Computed values

When an Al_Zn-Fᵢ pair in monoclinic ZnGaInO₄ [P2/m] (Ga and Zn ordered in rows, charge 0, atom: O with 1 Al at 1.79 Å, 1 Ga at 1.79 Å, 1 Zn at 2.10 Å and 1 F at 2.30 Å, 1.8 Å from the defect) is calculated with HSE06 ΔSCF on r2SCAN geometries (remark: such values missed their lab check), the O 1s core-level shift relative to the same site in the perfect crystal is -1.14 eV and the O 1s core-level shift with respect to the site-averaged pristine bulk value is -0.87 eV.
We ran HSE06 ΔSCF on an O atom (bonded to 2 Si at 1.61 to 1.64 Å with an angle of 128°; 1.7 Å into the amorphous SiO2 from the Si/SiO2 interface at the channel's lower face) in a stack of Al2O3/SiO2 on Si(001) (remark: atoms' shifts narrowly missed their lab check; one small model of the interface) and found that its O 1s core-level shift relative to the mean binding energy inside the amorphous SiO₂ on the channel's top face is -0.44 eV.
When a random atom in a-InGaZnO (In:Ga:Zn = 2:1:1) (defect-free) is calculated with r2SCAN ΔSCF (remark: not checked against measurements; a learned potential made the glass), the average O 1s chemical shift from the mean oxygen binding energy in the defect-free film (56 sites) is -0.03 eV, the minimum ΔE_B(O 1s) over 56 sites, referenced to the mean for O in the defect-free film is -0.74 eV, the highest O 1s core-level shift among 56 sites, relative to the mean O 1s binding energy of the defect-free film is 0.54 eV, the 1-sigma scatter of the oxygen 1s core-electron binding energy shift (ΔCEBE) across 56 sites is 0.34 eV, the O 1s XPS binding energy shift from the oxygen average of the defect-free film, mean of the 7 sites coordinated to 2 In and 1 Ga is -0.18 eV and the O 1s BE shift vs. the defect-free film's O mean (average of the 8 sites with 2 In, 1 Ga, and 1 Zn nearest neighbors) is 0.07 eV.
When an O atom (neighbours Zn at 1.93 Å (which has 4 O), In at 2.08 Å (5 O), Zn at 2.12 Å (4 O), In at 2.24 Å (6 O); 2.93 Å from the defect) at an O vacancy (charge +2; the missing O was bonded to 1 In and 3 Zn; nearest metals Zn at 2.3 Å, Zn at 2.3 Å, Zn at 2.5 Å, In at 2.5 Å and Zn at 3.0 Å) in amorphous oxide of In and Zn in the atomic ratio 1:1 is calculated with LAK ΔSCF on r2SCAN geometries (remark: not checked against measurements; a learned potential made the glass; without the cell's charged background, about 0.2 eV higher per unit of positive charge), the O 1s BE shift vs. mean O BE of the defect-free film is 0.14 eV.
We ran r2SCAN ΔSCF on an O atom (of a hydroxyl; neighbours Zn at 1.96 Å (which has 3 O), Zn at 1.96 Å (4 O), In at 2.44 Å (6 O); H at 0.997 Å; 1.0 Å from the defect) at an O vacancy holding two H (charge +2; as one H on metal and a hydroxyl; the missing O was bonded to 1 In and 3 Zn; nearest metals Zn at 2.0 Å, Zn at 2.0 Å, In at 2.1 Å, Zn at 2.4 Å and Zn at 3.6 Å) in amorphous In-Ga-Zn oxide (In:Ga:Zn = 1:1:2) (remark: a learned potential made the glass; without the cell's charged background, about 0.2 eV higher per unit of positive charge) and found that its O 1s BE shift vs. mean O BE of the defect-free film is 1.93 eV.
We ran r2SCAN ΔSCF on r2SCAN+rVV10 geometries on an O atom (bonded to Mo, and to 3 Co of the surface) of intact adsorbed MoO2Cl2 on pristine Co(0001) (coverage = 1.19/nm2) (remark: not checked against measurements; partly dissociated, with a bond stretched by over 18%; at best metastable, as a reacted form is lower) and found that its BE(O 1s) + Φ(adsorbate-free surface) − BE(O 1s, O bonded to Mo in MoO₂Cl₂ gas) is -2.96 eV, its ΔBE_initial(O 1s) vs. O bonded to Mo in MoO₂Cl₂(g), with Φ of the adsorbate-free surface added is 0.02 eV and its O 1s final-state shift (screening part only) vs. Mo-bonded O in MoO₂Cl₂(g), after adding the adsorbate-free surface work function is -2.98 eV.
When an O atom (neighbours Zn at 1.96 Å (which has 4 O), Zn at 2.03 Å (4 O), Zn at 2.05 Å (4 O), Zn at 2.10 Å (4 O)) in amorphous oxide of Ga and Zn in the atomic ratio 1:5 (defect-free, melt-quenched sample 2) is calculated with HSE06 ΔSCF on r2SCAN geometries (remark: not checked against measurements; a learned potential made the glass), the O 1s BE shift vs. mean O BE of the defect-free film is -0.21 eV.
We ran LAK ΔSCF on r2SCAN geometries on a hydroxyl's O at interstitial H (charge +1) in a-InGaZnO (In:Ga:Zn = 1:4:1) (remark: a learned potential made the glass; without the cell's charged background, about 0.2 eV higher per unit of positive charge; some sites include a lasting rearrangement of the glass) and found that its average O 1s chemical shift from the mean oxygen binding energy in the defect-free film (8 sites) is 1.43 eV, its minimum ΔE_B(O 1s) over 8 sites, referenced to the mean for O in the defect-free film is 0.73 eV and its highest O 1s core-level shift among 8 sites, relative to the mean O 1s binding energy of the defect-free film is 1.93 eV.
We ran r2SCAN ΔSCF on a S_O-Znᵢ pair in zincite (ZnO) (charge +2, atom: O with 5 Zn at 2.01 to 2.13 Å, 2.0 Å from the defect) (remark: such values missed their lab check) and found that its O 1s XPS chemical shift relative to the defect-free host is 1.18 eV, its initial-state contribution to the O 1s core-level shift relative to the perfect crystal is 1.40 eV and its final-state contribution to the O 1s core-level shift relative to the perfect crystal is -0.22 eV.
We ran PBEsol ΔSCF on HSE06 geometries on an O atom (bonded to 2 Hf at 1.94 to 1.97 Å with an angle of 148°; 1.5 Å into the amorphous HfO2 from the SiO2/HfO2 interface nearest the channel's upper face) in a stack of HfO₂/nitrided SiO₂/Si(001) (remark: atoms' shifts narrowly missed their lab check; one small model of the interface; includes this model's interface dipole) and found that its O 1s core-level shift relative to the mean binding energy inside the amorphous SiO₂ on the channel's top face is -1.91 eV, its O 1s core-level shift in the initial-state approximation, relative to the average for atoms inside the amorphous SiO₂ covering the top face of the channel is -0.78 eV and its screening contribution to the O 1s binding-energy shift, referenced to the average inside the amorphous SiO₂ on top of the channel is -1.13 eV.
We ran r2SCAN ΔSCF on the point defect Mo_Ga in beta-Ga₂O₃ [C2/m] (charge +3, on the Ga site with 4 O at 1.84 to 1.87 Å, atom: O with 1 Mo at 1.76 Å and 1 Ga at 2.19 Å, 1.8 Å from the defect) (remark: such values missed their lab check) and found that its O 1s core-level shift relative to the same site in the perfect crystal is 2.11 eV, its O 1s core-level shift with respect to the site-averaged pristine bulk value is 2.21 eV, its initial-state O 1s binding-energy shift with respect to the corresponding site in the pristine crystal is 2.60 eV and its final-state term of the O 1s CLS (referenced to the equivalent site in the defect-free bulk) is -0.49 eV.
We ran r2SCAN ΔSCF on r2SCAN+rVV10 geometries on an O atom (bonded to Ru, and to Si of the surface; one of 3 alike) of intact adsorbed RuO4 on clean NiSi(010) surface (indexed in Pnma with b as the shortest axis) (coverage = 0.89/nm2) (remark: not checked against measurements; the thin slab distorts; the surface is metastable, as it has a lower form; partly dissociated, with a bond stretched by over 18%; at best metastable, as a reacted form is lower) and found that its BE(O 1s) + Φ(adsorbate-free surface) − BE(O 1s, O bonded to Ru in RuO₄ gas) is -5.40 eV, its ΔBE_initial(O 1s) vs. O bonded to Ru in RuO₄(g), with Φ of the adsorbate-free surface added is -2.88 eV and its O 1s final-state shift (screening part only) vs. Ru-bonded O in RuO₄(g), after adding the adsorbate-free surface work function is -2.52 eV.
We ran LAK ΔSCF on r2SCAN geometries on an O atom (neighbours Ga at 1.84 Å (which has 4 O), Ga at 1.85 Å (5 O), Ga at 1.95 Å (5 O)) in amorphous In-Ga oxide (In:Ga = 1:5) (defect-free, quenched sample 2) (remark: not checked against measurements; a learned potential made the glass) and found that its O 1s BE shift vs. mean O BE of the defect-free film is 0.41 eV.
We ran HSE06 ΔSCF on r2SCAN geometries on an O atom (of a hydroxyl; neighbours Ga at 1.87 Å (which has 5 O); H at 0.969 Å; 0.97 Å from the defect) at interstitial H (charge -1; as a hydroxyl; nearest metals Ga at 2.4 Å, Zn at 2.6 Å, In at 3.0 Å, Ga at 3.1 Å and Zn at 3.3 Å) in amorphous In-Ga-Zn oxide (In:Ga:Zn = 1:3:2) (remark: a learned potential made the glass; metals trap two of the electrons, and in HSE06 such forms are almost never as stable as charge +1; includes a lasting rearrangement of the glass; without the cell's charged background, about 0.2 eV higher per unit of positive charge) and found that its O 1s BE shift vs. mean O BE of the defect-free film is 1.09 eV.
When the O atom (of those within 4 Å) whose 1s level changes most at an O vacancy (charge 0) in amorphous Ga-Zn oxide (Ga:Zn = 1:1) is calculated with LAK ΔSCF on r2SCAN geometries (remark: not checked against measurements; a learned potential made the glass), the average O 1s chemical shift from the mean oxygen binding energy in the defect-free film (8 sites) is -0.12 eV, the minimum ΔE_B(O 1s) over 8 sites, referenced to the mean for O in the defect-free film is -1.14 eV, the highest O 1s core-level shift among 8 sites, relative to the mean O 1s binding energy of the defect-free film is 0.72 eV and the 1-sigma scatter of the oxygen 1s core-electron binding energy shift (ΔCEBE) across 8 sites is 0.63 eV.
We ran r2SCAN ΔSCF on r2SCAN+rVV10 geometries on an O atom (in C5H11O2; bonded to H and C) of reacted tBuCOOH (turned into C5H11O2 (with H from the slab, on Si)) on Si0.5Ge0.5(100)-(2×1), with one H on each dimer atom (coverage 0.82 per nm²) (remark: not checked against measurements; one random arrangement of the alloy; other products may be lower) and found that its core-level O 1s binding-energy shift (relative to O bonded to H and C in gaseous tBuCOOH) is -2.38 eV, its initial-state part of the O 1s shift (relative to O bonded to H and C in gaseous tBuCOOH) is -0.51 eV and its final-state (screening) part of the O 1s shift (relative to O bonded to H and C in gaseous tBuCOOH) is -1.87 eV.
When Sc on Sn's site in rutile SnO2 [P42/mnm] (charge -1, atom: O with 2 Sn at 2.02 to 2.04 Å and 1 Sc at 2.10 Å, 2.1 Å from the defect) is calculated with r2SCAN ΔSCF (remark: such values missed their lab check), the O 1s XPS chemical shift relative to the defect-free host is -0.88 eV, the initial-state contribution to the O 1s core-level shift relative to the perfect crystal is -0.93 eV and the final-state contribution to the O 1s core-level shift relative to the perfect crystal is 0.05 eV.
When an O atom (neighbours Ga at 1.81 Å (which has 4 O), Zn at 1.92 Å (4 O), In at 2.11 Å (5 O); 2.8 Å from the defect) at an O vacancy (charge 0; the missing O was bonded to 2 In, 1 Ga and 1 Zn; nearest metals Ga at 1.8 Å, In at 2.1 Å, In at 2.1 Å, Zn at 2.5 Å and Ga at 3.5 Å) in a-InGaZnO (In:Ga:Zn = 5:1:3) is calculated with r2SCAN ΔSCF (remark: not checked against measurements; a learned potential made the glass), the O 1s BE shift vs. mean O BE of the defect-free film is 0.34 eV.
We ran PBEsol ΔSCF on r2SCAN+rVV10 geometries on an O atom (bonded to C, and to Si of the surface; one of 2 alike) of intact adsorbed CO2 on CoSi₂(111) (bare, Si-Co-Si termination) (coverage = 0.91/nm2) (remark: not checked against measurements) and found that its BE(O 1s) + Φ(adsorbate-free surface) − BE(O 1s, O bonded to C in CO₂ gas) is -4.48 eV.
When an O atom (bonded to 1 H at 0.97 Å and 2 Ga at 1.95 Å; bonded to the added H; 4.1 Å into the amorphous InGaZnO4 from the interface) at N on O's site with added H (charge +4; spin moment 2 μB; 2.6 Å into the amorphous InGaZnO4 from the interface) in a stack of amorphous SiO2 on amorphous InGaZnO4 (model 2) is calculated with PBEsol ΔSCF on HSE06 geometries (remark: atoms' shifts narrowly missed their lab check; one small model of the interface; the mean of any spin-split line; includes a wider rearrangement of the stack), the ΔBE (O 1s, same atom, with defect minus without) is 2.37 eV.
We ran HSE06 ΔSCF on an O atom (bonded to 2 Al at 1.75 to 1.84 Å and 1 Hf at 2.28 Å; 0.8 Å into the amorphous Al2O3 from the interface) in a stack of o-Hf₀.₅Zr₀.₅O₂(100) on a-Al₂O₃ (remark: atoms' shifts narrowly missed their lab check; one small model of the interface; the alloy is an ordered stand-in; includes this model's interface dipole) and found that its ΔBE(O 1s) vs. the o-Hf₀.₅Zr₀.₅O₂ interior mean is 0.48 eV.
When an O atom (bonded to 2 Zr at 2.03 to 2.09 Å and 1 Hf at 2.12 Å; 4.1 Å into the amorphous Hf0.5Zr0.5O2 from the SiO2/Hf0.5Zr0.5O2 interface nearest the channel's upper face) in a stack of Hf₀.₅Zr₀.₅O₂/SiO₂ (IL)/Si(001) is calculated with r2SCAN ΔSCF on HSE06 geometries (remark: atoms' shifts narrowly missed their lab check; one small model of the interface; a final state kept from drawing electrons into an empty level; includes this model's interface dipole), the O 1s core-level shift relative to the mean binding energy inside the amorphous SiO₂ on the channel's top face is -1.18 eV.
When an O atom (bonded to 3 Al at 1.81 to 1.97 Å; 3.2 Å into the amorphous Al2O3 from the interface at the N face (000-1) of Al0.25Ga0.75N) in a stack of Al₂O₃ layer on the (0001) surface of Al₀.₂₅Ga₀.₇₅N is calculated with r2SCAN ΔSCF on HSE06 geometries (remark: atoms' shifts narrowly missed their lab check; one small model of the interface; the glass has partly ordered), the O 1s core-level shift with respect to the mean binding energy in the a-Al₂O₃ interior is -0.41 eV.
We ran HSE06 ΔSCF on r2SCAN geometries on a random atom in amorphous oxide of In and Zn in the atomic ratio 5:1 (defect-free) (remark: not checked against measurements; a learned potential made the glass) and found that its highest O 1s core-level shift among 16 sites, relative to the mean O 1s binding energy of the defect-free film is 0.56 eV, its 1-sigma scatter of the oxygen 1s core-electron binding energy shift (ΔCEBE) across 16 sites is 0.37 eV, its ΔE_B(O 1s) relative to the O average in the defect-free film (mean of the 6 sites coordinated to 3 In) is -0.13 eV, its O 1s XPS binding energy shift from the oxygen average of the defect-free film, mean of the 4 sites coordinated to 3 In and 1 Zn is 0.06 eV, its ΔE_B(O 1s) relative to the O average in the defect-free film (mean of the 5 sites coordinated to 4 In) is 0.38 eV and its average Zn 2p chemical shift from the mean zinc binding energy in the defect-free film (4 sites) is 0.01 eV.